When PdMn2 (P-3m1) is calculated with r2SCAN meta-GGA (remark: not the ground state; doubtful: it includes the strain energy of another functional's geometry), the formation energy from the elements is -0.10 eV per atom.

We ran r2SCAN meta-GGA on orthorhombic Mo2Se8TaW (Pmm2) (remark: doubtful: it includes the strain energy of another functional's geometry) and found that its formation energy from the elements is -0.74 eV per atom.

When rhombohedral titanium orthosilicate (TiSiO4) (R-3m) is calculated with SevenNet-0+D3(BJ) (machine-learned potential), the formation energy from the elements is -2.82 eV per atom.

When monoclinic Co2O5Sn (C2/c) is calculated with PBE+U, the formation energy from the elements is -1.51 eV per atom.

We ran rVV10 on triclinic Ge4S3Sn4Te9 (P1) and found that its formation energy from the elements is -0.19 eV per atom.

When cubic ordered Zr0.75Ti0.25N (Pm-3m) is calculated with WC (remark: doubtful: it includes the strain energy of another functional's geometry), the formation energy from the elements is -1.88 eV per atom.

When monoclinic GeNi3PtSi3 (Pm) is calculated with SevenNet-l3i5 (machine-learned potential), the formation energy from the elements is -0.50 eV per atom.

We ran DFT-LDA on GaScO3 (R3c) and found that its formation energy from the elements is -2.99 eV per atom.